Calculated properties

compound	system	method	remark	result
a-HfO$_2$ (6.7 OH/nm²)	reaction C2H3O2* + H2O → AcOH + OH* at a full inhibitor layer of acetic acid (bound by AcOH + OH* → C2H3O2* + H2O; 6.7 per nm²), 1.19 nm² slab cell, gas phase at 10 Pa	transition-state theory on HSE06-D3(BJ)//r2SCAN+rVV10	r2SCAN+rVV10 missed its lab check on layers' densities and losses; a lower path may exist; an unconfirmed saddle; one patch of a glass that a learned potential made; the loss may only thin the layer; the top comes before the co-reactant splits; with estimated vibrations	log10 of the net rate per site in s⁻¹, ignoring competing reactions (150 °C) -5.7; log10 of the net rate per site in s⁻¹, ignoring competing reactions (250 °C) -3.9; log10 of the net rate per site in s⁻¹, ignoring competing reactions (350 °C) -2.8; log10 of the net rate per site in s⁻¹, ignoring competing reactions (450 °C) -1.9
clean Ru(0001) surface	reaction Ir(acac)3 → Ir(acac)2* + acac* (Ir(acac)3 = tris(acetylacetonato)iridium), 1.57 nm² slab cell, gas phase at 10 Pa	transition-state theory on r2SCAN+rVV10	this method missed its lab check on sticking probabilities; crowded by its periodic images; the adsorbed molecule has a nearly broken bond; the product can fall back, so it assumes a further step that takes 1 s; with estimated vibrations	log10 of the net rate per site in s⁻¹, ignoring competing reactions (150 °C) -3.9; log10 of the net rate per site in s⁻¹, ignoring competing reactions (250 °C) -2.1; log10 of the net rate per site in s⁻¹, ignoring competing reactions (350 °C) -1.8; log10 of the net rate per site in s⁻¹, ignoring competing reactions (450 °C) -1.5
bare W(110)	reaction Mo(cht)(CO)3 → Mo(cht)(CO)2* + CO* (Mo(cht)(CO)3 = tricarbonyl(cycloheptatriene)molybdenum) at a full inhibitor layer of 3-hexyne (bound by hexyne → C6H9* + ½ H2; 3.4 per nm²), less one molecule per cell,, 1.48 nm² cell, gas at 10 Pa	transition-state theory on r2SCAN+rVV10	not checked against measurements; a spectator ligand has slipped on or left its metal; from a constrained structure, not a true saddle; the rate leaves out the wait in a deeper state, so may be far too fast; the top may be a constrained point on the way into the layer; with estimated vibrations	log10 of the net rate per site in s⁻¹, ignoring competing reactions (150 °C) 2.7; log10 of the net rate per site in s⁻¹, ignoring competing reactions (250 °C) 1.4; log10 of the net rate per site in s⁻¹, ignoring competing reactions (350 °C) 0.5
a-SiO$_2$ (4.1 OH/nm²)	reaction O-H* + Mn(iPr-amd)2 → O-Mn(iPr-amd)* + HiPr-amd (Mn(iPr-amd)2 = bis(N,N'-diisopropylacetamidinato)manganese) at a full inhibitor layer of (dimethylamino)trimethylsilane (bound by SiMe3(NMe2) + H* → SiC3H9* + C2H7N; 2.8 per nm²), 1.45 nm² slab cell, gas phase at 10 Pa	transition-state theory on ωB97M-V//r2SCAN+rVV10	not checked against measurements; a higher saddle may lie on the way; one patch of a glass that a learned potential made; the slab has a lower form; with estimated vibrations	log10 of the net rate per site in s⁻¹, ignoring competing reactions (150 °C) -28.2; log10 of the net rate per site in s⁻¹, ignoring competing reactions (250 °C) -24.1; log10 of the net rate per site in s⁻¹, ignoring competing reactions (350 °C) -21.3
clean (100) surface of TiN	reaction MoO2Cl2 → MoO2Cl* + Cl* at a full inhibitor layer of 1,3-diisopropylimidazol-2-ylidene (bound by IiPr → C9H15N2* + ½ H2; 1.7 per nm²), 1.78 nm² slab cell, gas phase at 10 Pa	transition-state theory on r2SCAN+rVV10	not checked against measurements; from a constrained structure, not a true saddle; its electronic state is in doubt; the product can fall back, so it assumes a further step that takes 1 s; with estimated vibrations	log10 of the net rate per site in s⁻¹, ignoring competing reactions (250 °C) -2.4; log10 of the net rate per site in s⁻¹, ignoring competing reactions (400 °C) -1.6; log10 of the net rate per site in s⁻¹, ignoring competing reactions (550 °C) -1.1
clean Cu(111) surface	reaction HfCl4 → HfCl3* + Cl* at a full inhibitor layer of isopropanol (bound by iPrOH → C3H7O* + ½ H2; 3.4 per nm²), 1.48 nm² slab cell, gas phase at 10 Pa	transition-state theory on rev-vdW-DF2//r2SCAN+rVV10	not checked against measurements; from a constrained structure, not a true saddle; includes a rearrangement of the surface; the inhibitors move aside, over an unknown barrier; the top may be a constrained point on the way into the layer; with estimated vibrations	log10 of the net rate per site in s⁻¹, ignoring competing reactions (150 °C) -0.9; log10 of the net rate per site in s⁻¹, ignoring competing reactions (250 °C) -0.6; log10 of the net rate per site in s⁻¹, ignoring competing reactions (350 °C) -0.4
H-terminated Si$_{0.5}$Ge$_{0.5}$(100)-(2×1) (one H per dimer atom)	reaction Ge-H* + SiCl4 → Ge-Cl* + SiHCl3, 1.22 nm² slab cell, gas phase at 10 Pa	transition-state theory on rev-vdW-DF2//r2SCAN+rVV10	this method missed its lab check on sticking probabilities; one random arrangement of the alloy	log10 of the net rate per site in s⁻¹, ignoring competing reactions (150 °C) -13.2; log10 of the net rate per site in s⁻¹, ignoring competing reactions (250 °C) -10.6; log10 of the net rate per site in s⁻¹, ignoring competing reactions (350 °C) -8.8; log10 of the net rate per site in s⁻¹, ignoring competing reactions (450 °C) -7.4
Si(100)-(2×1), with one NH2 and one H on each dimer, and every NH2 on the same side of the row	reaction N-H* + HfCp(NMe2)3 → N-Hf(NMe2)3* + CpH (HfCp(NMe2)3 = (cyclopentadienyl)tris(dimethylamido)hafnium), 1.18 nm² cell, gas at 10 Pa	transition-state theory on optB88-vdW//r2SCAN+rVV10	r2SCAN+rVV10 missed its lab check on sticking probabilities; a higher saddle may lie on the way; crowded by its periodic images; with estimated vibrations	log10 of the net rate per site in s⁻¹, ignoring competing reactions (150 °C) -11.1; log10 of the net rate per site in s⁻¹, ignoring competing reactions (250 °C) -9.9; log10 of the net rate per site in s⁻¹, ignoring competing reactions (350 °C) -9.1; log10 of the net rate per site in s⁻¹, ignoring competing reactions (450 °C) -8.5